Task: estimate the r²SCAN result for C5Sn2Zr6 [P-3m1].
Answer: magnetization M 0.00 μ_B/atom

Q: What does r²SCAN give for AsGaIr2Ta2(110) [I-42d]?
A: The vacuum work function is 4.41 eV.

Q: What does r²SCAN give for the (10-10) surface of BaPt5 [P6/mmm]?
A: The vacuum work function is 3.00 eV.

Q: What does r²SCAN give for O7P2V [P212121]?
A: The site magnetic moment (max.) is 0.79 μB, the saturation magnetization is 0.09 T and the energy of the lowest non-ferromagnetic order relative to the ferromagnetic state is 4 meV per magnetic atom.

Task: estimate the r2SCAN+rVV10 result for RaZrO3 [Pm-3m].
Answer: modulus of rigidity 102 GPa and Young's modulus of elasticity 254 GPa

Task: estimate the r²SCAN result for NiO8Rh3 [Immm].
Answer: formation energy per atom -0.91 eV/atom

Task: estimate the HSE result for O4PtZn2 [P21/m].
Answer: magnetization M 0.00 μ_B/atom

Q: What does r²SCAN give for BNb11Si11Ta [P1]?
A: The density is 7.02 g/cc, the energy above the lowest-energy combination of other phases is 76 meV/atom, the cohesion energy is 6.26 eV/atom and the Fermi-level density of states is 0.47 per eV per atom.

Task: estimate the r²SCAN result for Al2B2BaO7 [R32].
Answer: volume 14.9 Å^3/atom

Q: What does r²SCAN give for Al3B16Hf11 [P-6m2]?
A: The formation energy per atom is -0.93 eV/atom.

Task: estimate the r²SCAN result for NdCu2O4 [C2/c].
Answer: B0 167 GPa

Task: estimate the r²SCAN result for rock-salt CTi [Fm-3m].
Answer: Wulff-averaged surface energy 1.78 J m-2, relative area of the most exposed facet family in the Wulff construction 100 %, particle flatness (Wulff model) 1, elongation ratio of the Wulff shape 1 and formation energy of a 5 nm nanoparticle -0.812 eV/atom
In experiments on it, the mean surface energy is 1.19 J/m² (face).

Task: estimate the r2SCAN+U result for O48SbW12Y11 [P1] (remark: the magnetic order is undecided).
Answer: magnetization M 0.17 μ_B/atom

Task: estimate the DD-r2SCANH with spin-orbit coupling result for B3Ga2O9Tl [Cc].
Answer: computed band gap 5.39 eV

Task: estimate the r²SCAN result for C2MoN2TaZr4 [Pmma].
Answer: volume 13.6 Å^3/atom

Q: What does r²SCAN give for Cu6KO8 [Pmmm]?
A: The modulus of rigidity is 24 GPa and the Young's modulus of elasticity is 64 GPa.